Simulation summary

compound & space group & case & theory & remark & result \\
\hline
amorphous Al2O3 with 7.2 OH per nm² & - & surface Al atom (bonded to 5 O, and to N of the adsorbate; 1.9 Å below the adsorbate-free surface's top heavy atom) beside intact adsorbed MeNH2, coverage 0.90 per nm² & HSE06 ΔSCF on r2SCAN+rVV10 geometries & one small patch, and a learned potential made the glass; the surface is metastable, as it has a lower form & Al 2p3/2 binding energy shift relative to the substrate peak 0.55 eV \\
oxygen-doped wurtzite AlN (6.25% of the anion sites) with 2.08% compensating cation vacancies & - & (0001) film at +3% biaxial strain, Al47N45O3 cell, single domain & LDA & the same calculation in r2SCAN+rVV10 missed its lab check & effective d$_{33}$ of a film clamped by its substrate, along the film normal 9.13 pm/V \\
single Pb atom on freestanding 1H-WS$_{2}$ monolayer with an S divacancy formed by removing the top and bottom S atoms of one column & - & adsorption site, 79-atom periodic sheet & r2SCAN+rVV10 & - & highest occupied level relative to vacuum on the atom side -5.03 eV; lowest unoccupied level relative to vacuum on the atom side -4.44 eV \\
CH$_{3}$C(O)CHC(CH$_{2}$)O(a) → CH$_{3}$C(O)CHCCH$_{2}$(a) + O(a) on IrAl(110)-Al/Ir & - & - & optB88-vdW//rev-vdW-DF2 & not checked against measurements & ΔE$_{rxn}$ (species adsorbed separately) -0.06 eV \\
α-cristobalite SiO2(101) with 4.9 single silanols per nm² & - & band of the bend of CH bonded to two C (mixed with the motion of the slab's own bonds; the 7th highest in wavenumber of 7 such; one mode per cell) at the reacting site after the step O-H* + SiPh(OMe)3 → O-SiPh(OMe)2* + MeOH, 1.6 nm² cell & rev-vdW-DF2 & not checked against measurements; the product may have lower forms; less sure, as it couples to atoms that were held & infrared intensity per cell for polarization perpendicular to the surface 2.7 km/mol \\
wurtzite Al$_{0.83}$Sc$_{0.17}$N containing 8.33 at.% lutetium relative to total cations & - & zero external stress, random alloy modelled by one Al$_{36}$Sc$_{8}$Lu$_{4}$N$_{48}$ SQS & LDA & - & static k value perpendicular to the c-axis at fixed strain 9.36; static dielectric constant along c at fixed strain 12.40 \\
cerium-doped Hf$_{0.5}$Zr$_{0.5}$O$_{2}$ in the polar Pca2_1 phase, Ce on 3.12% of cation sites & - & 0 GPa, Zr$_{16}$Hf$_{15}$CeO$_{64}$ quasirandom supercell, single configuration, single domain, 1-axis on the long axis, 3-axis on the polarization vector as defined from cubic fluorite & LDA & not checked against measurements & stiffness coefficient C11 409 GPa; stiffness coefficient C22 403 GPa; stiffness coefficient C33 383 GPa; stiffness coefficient C23 138 GPa; stiffness coefficient C13 133 GPa; stiffness coefficient C12 169 GPa \\
4H-SiC & P63mc & As on Si's site next to N on C's site, 4H polytype, charge +1, spin 1/2, on the hexagonal site of C and the quasi-cubic site of Si, about Cs symmetry, nucleus: C with 4 Si at 1.88 to 1.89 Å, 4.69 Å from the atom with the most spin & DD-PBE0 on HSE06 geometries & - & carbon-13 contact hyperfine coupling 14.4 MHz; b(¹³C) (where A∥ = a + 2b) 1.68 MHz; net spin within the atom's Voronoi cell 0.017 electrons \\
ZnS & F$\bar{4}$3m & (110) antiphase boundary, laterally shifted from the ideal geometry, n = 10×10²⁰ cm⁻³ & r2SCAN & not checked against measurements & planar fault energy 940 mJ/m² \\
gaseous GaCl3(py) & - & name: trichloro(pyridine)gallium & ωB97X-D3(BJ) & - & Hirshfeld charge q(Ga) 0.40 e; Hirshfeld partial charge on each chlorine atom -0.26 e; Hirshfeld charge on the pyridine ligand 0.35 e \\
beta-Si$_{3}$N$_{4}$ & P6$_{3}$/m & Si vacancy (VSi), lowest-energy configuration for each charge state & HSE06 & the supercell may bias an open shell's anisotropy; not checked against measurements & defect level E(-1/-2) − E$_{v}$, hydrostatic strain with ΔV/V₀ = -1.5% 1.676 eV; defect level E(-1/-2) − E$_{v}$, hydrostatic strain with ΔV/V₀ = +1.5% 1.665 eV; thermodynamic transition level ε(-1/-2) relative to the valence band maximum under -2% biaxial strain in the (001) plane 1.606 eV; thermodynamic transition level ε(-1/-2) relative to the valence band maximum under +2% biaxial strain in the (001) plane 1.728 eV; defect level E(-1/-2) − E$_{v}$ in the most stable orientation, uniaxially stressed along [100] to -1% strain 1.680 eV; defect level E(-1/-2) − E$_{v}$ in the most stable orientation, uniaxially stressed along [100] to +1% strain 1.688 eV \\
dipolar dissociation (DD) channel e⁻ + MoH(CO)2 → H⁻ + [Mo(CO)2]⁺ + e⁻ (gas phase) & - & - & PBE0-D3(BJ)//ωB97X-D3(BJ) & not checked against measurements & thermodynamic threshold energy at 0 K 9.19 eV \\
aqueous reaction of [B(OH)$_{3}$-F]⁻ with H2O, aided by HF, that breaks the B–F bond & - & 3 additional explicit water molecules, 1 M etchant, dissociative pathway & ωB97M-V/SMD//B3LYP-D4 & this method missed its lab check & E$_{el}$(reactant complex) − E$_{el}$(separated reactants) -60.1 kJ mol⁻¹; electronic energy of the first transition state relative to the separated reactants (B-F breaks and H transfer) -24.7 kJ/mol; electronic energy of the first intermediate relative to the separated reactants (with the bond broken and nothing in its place) -60.7 kJ/mol; relative electronic energy of TS2 (2 H transfers, separated reactants as zero) -27.8 kJ mol⁻¹; electronic energy of the second intermediate relative to the separated reactants (with the bond broken and nothing in its place) -63.7 kJ/mol; E$_{elec}$ of the B–O bond-forming transition state TS3 relative to the sum of the isolated reactant energies -31.3 kJ mol⁻¹ \\
interstitial H in a-InGaZnO$_{4}$ cooled at a rate of 3 K ps⁻¹ & - & charge -1, H bonded to an O whose neighbours are Ga at 1.97 Å, In at 2.23 Å, In at 2.58 Å, next O at 1.71 Å from the H & r2SCAN & a learned potential made the glass; this method's wavenumbers just missed their lab check & calculated harmonic O-H stretch frequency 3192 cm^-1; O–H distance 0.993 angstrom; QTAIM charge of H 0.60 e \\
amorphous mixed oxide of indium, gallium and zinc in the atomic proportions 2:1:3 & - & H atom (neighbours Zn at 1.62 Å (which has 3 O), Zn at 1.71 Å (3 O); nearest O at 2.58 and 2.71 Å) at an O vacancy holding one H (charge 0; as H on metal; the missing O was bonded to 2 In and 2 Zn; nearest metals Zn at 1.9 Å, In at 2.0 Å, Zn at 2.0 Å, In at 2.5 Å and In at 3.5 Å) & r2SCAN & a learned potential made the glass; it may ionize in a larger cell; this form is never the stable one in HSE06 & s-projected atomic spin population (PAW sphere) 0.018 electrons \\
CH3C(O)NCH2 adsorbed on Cu(111) & - & - & optB88-vdW//rev-vdW-DF2 & the same calculation in rev-vdW-DF2 missed its lab check on binding energies & harmonic ΔG$_{ads}$ at 200 °C, 10 Pa 0.11 eV; harmonic ΔG$_{ads}$ at 300 °C, 10 Pa 0.40 eV; harmonic ΔG$_{ads}$ at 400 °C, 10 Pa 0.69 eV \\
rutile TiO2 with 2 Al for Ti and 1 O vacancy in 16 formula units & - & lowest arrangement found, (100) film at +1% biaxial strain, space group P1 & LDA & not checked against measurements; the rutile cell can't hold a distortion that may lower it & E(strained) − E(stress-free) 6.1 meV per formula unit; average in-plane normal stress (positive in tension) 3.2 GPa \\
ZnO & P6$_{3}$mc & Ag replacing Zn at the I$_{1}$ fault, (0001) plane,, charge state -1 & r2SCAN & not checked against measurements & dopant segregation energy at the site closest to the fault plane, taken from the side of the polar fault with the lower dopant energy, negative values meaning segregation is favored -0.002 eV; dopant segregation energy at the most favorable site near the fault, taken from the side of the polar fault with the lower dopant energy, negative values meaning segregation is favored -0.010 eV \\
P substituting for one Ti atom at a depth of 0.4 Å in Si/Ti-terminated TiSi(210) & - & axes b < c < a & r2SCAN+rVV10 on rescaled rev-vdW-DF2 geometries & the same calculation in rev-vdW-DF2 missed its lab check on pure metals & ΔE$_{sub}$ (P from PH$_{3}$(g) − 3/2 H$_{2}$(g), Ti to Ti(s)) 1.89 eV; E$_{segr}$ from a like site at 5.1 Å depth to this site (negative if exothermic) -1.83 eV \\
Rh$_{2}$Si & Pnma & (101) facet, outer planes as cut: Si/Rh/Rh/Rh at depths of 0.0/0.2/0.5/0.7 Å, number 2 by rising energy of 2 such terminations, which differ deeper down, axes: 5.5 × 3.9 × 7.4 Å & optB88-vdW//rev-vdW-DF2 & not checked against measurements & work function φ 5.09 eV \\
O⁻ production by DEA to gas-phase MnO$_{2}$ with MnO as the neutral fragment & - & - & CCSD(T)//ωB97X-D3(BJ) & not checked against measurements; some of this molecule's thresholds have a large triples correction; spin-contaminated & thermodynamic threshold energy at 0 K 3.05 eV \\
inward migration of hydrogen at the stepped (321) surface of molybdenum & - & 1.8 H nm⁻², initial state: lowest-energy site ≤ 2.15 Å deep, final state: lowest-energy site 2.15–4.3 Å deep & rev-vdW-DF2 & - & overall ΔE‡ (no ZPE correction) 0.23 eV; barrier zero-point correction ΔZPE -0.04 eV; rate prefactor ν at 300 °C 1.1e+13 s⁻¹ \\
amorphous mixed oxide of indium, gallium and zinc in the atomic proportions 4:1:1 & - & In atom (with a share of the trapped electrons; neighbours O at 2.02, 2.14 and 2.19 Å; nearest metal Ga at 2.77 Å; 2.6 Å from the defect) at interstitial H (charge -1; as a hydroxyl; nearest metals In at 2.6 Å, In at 2.6 Å, Zn at 2.7 Å, In at 2.8 Å and In at 2.8 Å) & LAK on r2SCAN geometries & such values missed their lab check, which had only other elements; a learned potential made the glass; metals trap two of the electrons, and in HSE06 such forms are almost never as stable as charge +1 & ¹¹⁵In quadrupolar coupling constant C_Q -375 MHz; quadrupole asymmetry parameter η 0.62 \\
SiCl$_{2}$OCH(CH$_{2}$N(CH$_{3}$)$_{2}$)(CH$_{3}$) on NiSi(111) with mixed Ni–Si termination & - & - & rev-vdW-DF2 & - & adsorbate net charge from Bader charge analysis -0.16 e; work function shift on adsorption at 1 adsorbate per 1.54 nm² -0.52 eV; top harmonic vibrational frequency of the adsorbed species 3066 cm^-1 \\
MgO & Fm-3m & Na on Mg's site next to a vacancy of O, in its lowest form at each charge & HSE06 & not checked against measurements & formation enthalpy change ΔH$_{f}$ of the defect (q = +1, E$_{F}$ = E$_{VBM}$) at -1.5% hydrostatic volumetric strain 125 meV; formation enthalpy change ΔH$_{f}$ of the defect (q = +1, E$_{F}$ = E$_{VBM}$) at +1.5% hydrostatic volumetric strain -128 meV; change in defect formation energy at -2% biaxial strain in the (001) plane, most favorable orientation, charge state +1, Fermi level at the VBM 224 meV; change in defect formation energy at +2% biaxial strain in the (001) plane, most favorable orientation, charge state +1, Fermi level at the VBM -307 meV; change in defect formation energy at -1% strain under uniaxial stress along [110] for charge state +1, most favorable orientation, Fermi level at the VBM 73 meV; change in defect formation energy at +1% strain under uniaxial stress along [110] for charge state +1, most favorable orientation, Fermi level at the VBM -37 meV \\
ferroelectric orthorhombic ZrO$_{2}$ & - & Sn replacing Zr (SnZr), chemical potentials referenced to the elemental phases & r2SCAN with HSE06 band edges & not checked against measurements & defect formation energy with E$_{F}$ halfway between the VBM and CBM 6.11 eV; preferred defect charge q with the electron chemical potential at mid-gap 0.00 e \\
an interstitial H2 molecule in amorphous In-Ga-Zn oxide (In:Ga:Zn = 1:3:2) & - & mean over sites beside voids & HSE06 & a learned potential made the glass; not checked against measurements & lowest elementary-step barrier from H$_{2}$ to a metal-bound hydrogen atom and a hydroxyl group in the 0 charge state 0.81 eV; lowest single-hop diffusion barrier for H$_{2}$ (q = 0) 0.94 eV \\
Co(0001) bearing 4.8 terrace I per nm² & - & etch step *CoI + *I → CoI2(g) (the Co is an adatom, and takes I from the terrace), 0.84 nm² supercell & r2SCAN+rVV10 & other bonds change too & interatomic Co-I distance in the activated complex (bond made by the reaction) 3.25 angstrom; Co–I distance at the saddle point, shorter of two bonds broken by the reaction 2.69 angstrom; Co-I distance at the transition state, a bond that the reaction breaks, longer of two 3.59 angstrom; lower-bound estimate of the imaginary harmonic frequency at the transition state 65 cm^-1 \\
M-phase (P21/c) HfO$_{2}$ (111) film with 5 layers of metal ions and vacuum on both sides & - & 49 Å² surface cell, 1 × (one O swapped for 2 Cl) on each of the top and bottom faces & one-shot HSE06 on r2SCAN+rVV10 orbitals and geometries & not checked against measurements; the k-mesh can miss a band edge & mean IE of the two faces 8.28 eV; mean electron affinity of the two faces 3.17 eV; computed E$_{g}$ (counting any surface states) 5.11 eV \\
process H$_{2}$O$_{2}$ + SiH(OSiH$_{3}$)$_{3}$ → H$_{2}$O + Si(OH)(OSiH$_{3}$)$_{3}$ in the aqueous phase & - & undissociated solutes at 1 mol L⁻¹ in pure water, no explicit solvent molecules & PBE0-D3(BJ)/SMD//B3LYP-D4 & checked against only a few measurements & Δ$_{r}$G(25 °C) -436.6 kJ mol⁻¹ \\
gaseous GaMe2(NSi2H6)⁻ & - & doublet, anion of: (disilylamido)dimethylgallium & ωB97X-D3(BJ) & - & Hirshfeld charge q(Ga) 0.15 e; Hirshfeld group charge of each methyl ligand -0.29 e; Hirshfeld charge on the disilylamido ligand -0.57 e; Hirshfeld atomic spin population of gallium 0.69; Hirshfeld spin population of each methyl group bound to the central atom 0.1; Hirshfeld spin population on the disilylamido ligand 0.11 \\
OH-terminated amorphous TiO$_{2}$ (4.1 OH nm⁻²) & - & reaction O-H* + HfCl4 → O-HfCl3* + HCl, A = 1.46 nm², P = 10 Pa & transition-state theory on optB88-vdW//r2SCAN+rVV10 & r2SCAN+rVV10 missed its lab check on sticking probabilities; one patch of a glass that a learned potential made; with estimated vibrations & Arrhenius activation energy of the reaction from the adsorbed state at 250 °C 0.45 eV; log10 of the forward rate constant from the adsorbed state (s⁻¹) at 250 °C 8.7; decadic logarithm of the reverse reaction rate constant, k in s⁻¹, at 250 °C 10.7; log10 γ (γ = reaction probability per collision) at 250 °C 0.0 \\